First-principles data

Task: estimate the r²SCAN result for lattice diffusion of Cl in Ir (remark: this method missed its lab check).
Answer: sum of migration energy and any defect formation energy 3.19 eV

Q: What does RPBE give for Co diffusion along the Σ17 (410)[001] symmetric tilt grain boundary in fcc Cu (remark: the same calculation in r2SCAN missed its lab check)?
A: The diffusion activation energy along [001], including any defect formation is 0.46 eV and the diffusion activation energy along [1-40], including any defect formation is 1.10 eV.

Task: estimate the GGA-PBEsol result for Sb diffusion along the coincidence interface of Ru(0001) with Ti-terminated TiN(111) (commensurate 16:13 interface supercell, rotated 13.9°, TiN strained 0.3%/0.3%) (remark: the same calculation in r2SCAN missed its lab check; an idealized interface).
Answer: diffusion activation energy along [2-1-10], including any defect formation 3.96 eV, diffusion activation energy along [01-10], including any defect formation 3.96 eV, change in diffusion activation energy from bulk to boundary (direction of lowest activation energy) -1.06 eV and E_a,gb(min) − E_a,bulk + ΔE_seg -2.02 eV

Q: What does GGA-PBEsol give for yttrium grain-boundary diffusion along the CSL Σ5 (210)[001] symmetric tilt boundary in face-centred cubic rhodium (remark: the same calculation in r2SCAN missed its lab check)?
A: The diffusion activation energy along [001], including any defect formation is 2.91 eV.

Task: estimate the RPBE result for Ru diffusion along the coincidence interface of Mo(001) with TiN(001) (commensurate 8:9 interface supercell, rotated 45°, TiN strained -0.7%/-0.7%) (remark: the same calculation in r2SCAN missed its lab check; an idealized interface).
Answer: diffusion activation energy along [010], including any defect formation 3.13 eV, diffusion activation energy along [-100], including any defect formation 3.13 eV, change in diffusion activation energy from bulk to boundary (direction of lowest activation energy) -0.37 eV and E_a,gb(min) − E_a,bulk + ΔE_seg -2.20 eV

Task: estimate the RPBE result for Hf diffusion along the (11-22)[1-100] symmetric tilt grain boundary in hcp Ru (remark: the same calculation in r2SCAN missed its lab check).
Answer: diffusion activation energy along [1-100], including any defect formation 3.95 eV, diffusion activation energy along [11-2-3], including any defect formation 3.45 eV, change in diffusion activation energy from bulk to boundary (direction of lowest activation energy) -1.06 eV and E_a,gb(min) − E_a,bulk + ΔE_seg -1.58 eV

Q: What does RPBE give for B diffusing along the Ir(111)/TiN(111) CSL interface (Ti termination) (commensurate 16:13 interface supercell, rotated 13.9°, TiN strained 0.8%/0.8%) (remark: the same calculation in r2SCAN missed its lab check; an idealized interface)?
A: The diffusion activation energy along [-101], including any defect formation is 2.14 eV, the diffusion activation energy along [1-21], including any defect formation is 2.14 eV, the change in diffusion activation energy from bulk to boundary (direction of lowest activation energy) is -0.12 eV and the E_a,gb(min) − E_a,bulk + ΔE_seg is -0.88 eV.

Task: estimate the RPBE result for O diffusion along the coincidence interface of Ru(0001) with Ta-terminated WC-type TaN(0001) (commensurate 16:13 interface supercell, rotated 13.9°, TaN strained 2.2%/2.2%) (remark: the same calculation in r2SCAN missed its lab check; an idealized interface).
Answer: diffusion activation energy along [2-1-10], including any defect formation 1.95 eV, diffusion activation energy along [01-10], including any defect formation 1.95 eV, change in diffusion activation energy from bulk to boundary (direction of lowest activation energy) 0.96 eV and E_a,gb(min) − E_a,bulk + ΔE_seg -2.65 eV

Q: What does r²SCAN give for interfacial diffusion of Mo at the Rh(111)/α-Al2O3(0001) coincidence interface with Al termination (commensurate 3:1 interface supercell, rotated 30°, Al2O3 strained -2.2%/-2.2%) (remark: this method missed its lab check; an idealized interface; the cell's two interfaces act on each other across the thin layer)?
A: The diffusion activation energy along [-101], including any defect formation is 2.69 eV, the diffusion activation energy along [1-21], including any defect formation is 2.69 eV, the change in diffusion activation energy from bulk to boundary (direction of lowest activation energy) is -1.25 eV and the E_a,gb(min) − E_a,bulk + ΔE_seg is -1.53 eV.

Q: What does r²SCAN give for intergranular diffusion of carbon along the Σ5(210)[001] symmetrical tilt boundary of bcc tungsten (remark: this method missed its lab check)?
A: The diffusion activation energy along [1-20], including any defect formation is 2.08 eV.

Task: estimate the RPBE result for intergranular diffusion of zinc along the Σ5(310)[001] symmetrical tilt boundary of bcc molybdenum (remark: the same calculation in r2SCAN missed its lab check).
Answer: diffusion activation energy along [001], including any defect formation 2.27 eV, diffusion activation energy along [1-30], including any defect formation 2.27 eV, change in diffusion activation energy from bulk to boundary (direction of lowest activation energy) -1.64 eV and E_a,gb(min) − E_a,bulk + ΔE_seg -1.95 eV

Q: What does r²SCAN give for H diffusion along the coincidence interface of Cu(111) with Ta-terminated WC-type TaN(0001) (matched at 4:3 surface cells, rotated by 30°, TaN strained by -0.6% and -0.6%) (remark: this method missed its lab check; an idealized interface)?
A: The diffusion activation energy along [-101], including any defect formation is 0.48 eV, the diffusion activation energy along [1-21], including any defect formation is 0.48 eV, the change in diffusion activation energy from bulk to boundary (direction of lowest activation energy) is 0.12 eV and the E_a,gb(min) − E_a,bulk + ΔE_seg is -0.50 eV.